{"formula": "cubic Au4In7Cu", "sg": "P-43m, #215", "xc": "hybrid DFT (HSE06)", "lowest optical phonon at the zone centre (negative if imaginary) [cm⁻¹]": 38.77}
{"formula": "tetragonal Sr2SbBr", "sg": "P4/mmm, #123", "xc": "MACE-MPA-0 (machine-learned potential)", "lowest optical phonon at the zone centre (negative if imaginary) [cm⁻¹]": 42.51}
{"formula": "trigonal Ni2Ga2Sn", "sg": "P-3m1, #164", "xc": "hybrid DFT (HSE06)", "lowest optical phonon at the zone centre (negative if imaginary) [cm⁻¹]": 97.68}
{"formula": "orthorhombic Ba2SrMgS4", "sg": "Cmmm, #65", "xc": "DFT (r2SCAN)", "lowest optical phonon at the zone centre (negative if imaginary) [cm⁻¹]": -125.9, "mean electronic relative permittivity": 4.593, "long-wavelength refractive index (mean over directions)": 2.143}
{"formula": "cubic CrRu2Ga", "sg": "Fm-3m, #225", "case": "same cell size and shape as CrMn2Ga", "xc": "DFT (r2SCAN)", "remark": "doubtful", "lowest optical phonon at the zone centre (negative if imaginary) [cm⁻¹]": 165.9}
{"formula": "Ti2ZnNi3Al2", "sg": "P-4m2", "xc": "DFT (PBEsol)", "lowest optical phonon at the zone centre (negative if imaginary) [cm⁻¹]": 69.34, "resistivity from phonons at 300 K (in the basal plane) [μΩ cm]": 53.72, "resistivity from phonons at 300 K (along c) [μΩ cm]": 53.50, "electron-phonon coupling constant λ": 0.572, "electrons' mean free path at 300 K [nm]": 2.746}
{"formula": "trigonal Ba3Bi2", "sg": "P-3m1, #164", "case": "same cell size and shape as Sr3Bi2", "xc": "HSE12s", "lowest optical phonon at the zone centre (negative if imaginary) [cm⁻¹]": 54.35}
{"formula": "rhombohedral Mg3SnTe4", "sg": "R-3m, #166", "xc": "DFT (r2SCAN)", "lowest optical phonon at the zone centre (negative if imaginary) [cm⁻¹]": 47.74}
{"formula": "monoclinic Pb5SnTe6", "sg": "C2/m, #12", "case": "(100) plane strained biaxially by +2.25%", "xc": "rev-vdW-DF2", "lowest optical phonon at the zone centre (negative if imaginary) [cm⁻¹]": -38.61}
{"formula": "Nb4MoAl", "sg": "P4/mmm", "xc": "HISS", "lowest optical phonon at the zone centre (negative if imaginary) [cm⁻¹]": 99.12}
{"formula": "orthorhombic SnO", "sg": "Pca2_1, #29", "case": "under 4 GPa", "xc": "r²SCAN+rVV10", "remark": "doubtful: the cell's symmetry or starting geometry may have kept it from a lower structure", "lowest optical phonon at the zone centre (negative if imaginary) [cm⁻¹]": 72.31}
{"formula": "NaCuS", "sg": "P63/mmc", "xc": "PET-OMAD-S (machine-learned potential)", "lowest optical phonon at the zone centre (negative if imaginary) [cm⁻¹]": 60.30, "mean lattice thermal conductivity at 300 K [W/(m K)]": 2.958, "lattice thermal conductivity across the c axis at 300 K [W/(m K)]": 3.848, "lattice thermal conductivity along the c axis at 300 K [W/(m K)]": 1.176, "mean lattice thermal conductivity at 300 K with a single isotope of each element [W/(m K)]": 2.993}
{"formula": "orthorhombic CoSi", "sg": "Pnma, #62", "xc": "DFT (PBEsol)", "lowest optical phonon at the zone centre (negative if imaginary) [cm⁻¹]": 143.6}
{"formula": "rhombohedral PtCu3", "sg": "R-3m, #166", "case": "same cell size and shape as PtNi3", "xc": "PET-OMat-S (machine-learned potential)", "lowest optical phonon at the zone centre (negative if imaginary) [cm⁻¹]": 71.16}
{"formula": "Li2LaAlO4", "sg": "I-42m", "xc": "DFT (PBEsol)", "lowest optical phonon at the zone centre (negative if imaginary) [cm⁻¹]": 177.4, "mean electronic relative permittivity": 3.851, "long-wavelength refractive index (mean over directions)": 1.962, "birefringence (extraordinary less ordinary index)": 0.043}
{"formula": "rhombohedral HgZn4Te5", "sg": "R3m, #160", "case": "under 1.5 GPa", "xc": "Stillinger-Weber (force field)", "lowest optical phonon at the zone centre (negative if imaginary) [cm⁻¹]": 27.60}
{"formula": "cubic CaPdF6", "sg": "Fm-3m, #225", "case": "(111) plane strained biaxially by +3%", "xc": "DFT (r2SCAN)", "lowest optical phonon at the zone centre (negative if imaginary) [cm⁻¹]": -43.33, "mean electronic relative permittivity": 2.246, "long-wavelength refractive index (mean over directions)": 1.498, "birefringence (extraordinary less ordinary index)": -0.014}
{"formula": "1T-HfS2", "sg": "P-3m1, #164", "case": "under 1 GPa", "xc": "r²SCAN+D3(BJ)", "lowest optical phonon at the zone centre (negative if imaginary) [cm⁻¹]": 163.0, "mean lattice thermal conductivity at 300 K [W/(m K)]": 14.77, "lattice thermal conductivity across the c axis at 300 K [W/(m K)]": 19.98, "lattice thermal conductivity along the c axis at 300 K [W/(m K)]": 4.338, "mean lattice thermal conductivity at 300 K with a single isotope of each element [W/(m K)]": 14.90}
{"formula": "tetragonal AuAlSnS4", "sg": "I-4, #82", "case": "same cell size and shape as AgAlSnS4", "xc": "SevenNet-l3i5 (machine-learned potential)", "lowest optical phonon at the zone centre (negative if imaginary) [cm⁻¹]": -26.46}
{"formula": "BiO2", "sg": "C2/c", "xc": "DFT (r2SCAN)", "lowest optical phonon at the zone centre (negative if imaginary) [cm⁻¹]": 55.77}
{"formula": "trigonal CsKSbF6", "sg": "P3m1, #156", "case": "same cell size and shape as CsKBiF6", "xc": "DFT (r2SCAN)", "lowest optical phonon at the zone centre (negative if imaginary) [cm⁻¹]": 38.36}
{"formula": "rhombohedral In5N4P", "sg": "R3m, #160", "case": "-2.25% uniaxial deformation along [0001], cell otherwise fixed", "xc": "DFT (r2SCAN)", "lowest optical phonon at the zone centre (negative if imaginary) [cm⁻¹]": 36.48}
{"formula": "tetragonal VIr2Zn", "sg": "P4/mmm, #123", "case": "(001) plane strained biaxially by +1%", "xc": "hybrid DFT (HSE06)", "lowest optical phonon at the zone centre (negative if imaginary) [cm⁻¹]": 71.57}
{"formula": "trigonal HgSnSe", "sg": "P3m1, #156", "xc": "optPBE-vdW", "lowest optical phonon at the zone centre (negative if imaginary) [cm⁻¹]": 47.50}
{"formula": "hexagonal Zr4N2SbS", "sg": "P-6m2, #187", "xc": "SevenNet-0 (machine-learned potential)", "lowest optical phonon at the zone centre (negative if imaginary) [cm⁻¹]": 60.63}
{"formula": "YSc2InN4", "sg": "I4/mmm", "xc": "DFT (PBEsol)", "lowest optical phonon at the zone centre (negative if imaginary) [cm⁻¹]": 106.4}
{"formula": "hexagonal Ca3BAsO3", "sg": "P6_3/mmc, #194", "xc": "DFT (PBEsol)", "lowest optical phonon at the zone centre (negative if imaginary) [cm⁻¹]": 79.56, "mean electronic relative permittivity": 5.303, "long-wavelength refractive index (mean over directions)": 2.303, "birefringence (extraordinary less ordinary index)": -0.141}
{"formula": "trigonal Ti2S2SeTe", "sg": "P3m1, #156", "xc": "optB88-vdW", "lowest optical phonon at the zone centre (negative if imaginary) [cm⁻¹]": 34.26}
{"formula": "Al3B2P4Sb", "sg": "R3m", "case": "on the lattice of Al3B2As4Sb", "xc": "DFT (PBEsol)", "lowest optical phonon at the zone centre (negative if imaginary) [cm⁻¹]": 48.05}
{"formula": "orthorhombic InGaTe3", "sg": "Cmc2_1, #36", "xc": "r²SCAN+D3(BJ)", "lowest optical phonon at the zone centre (negative if imaginary) [cm⁻¹]": 24.31}
{"formula": "InHCl", "sg": "I4/mmm", "case": "at 2 GPa", "xc": "hybrid DFT (HSE06)", "lowest optical phonon at the zone centre (negative if imaginary) [cm⁻¹]": 32.09}
{"formula": "cubic Y6Al2N", "sg": "Fm-3m, #225", "xc": "SevenNet-l3i5 (machine-learned potential)", "lowest optical phonon at the zone centre (negative if imaginary) [cm⁻¹]": -56.04}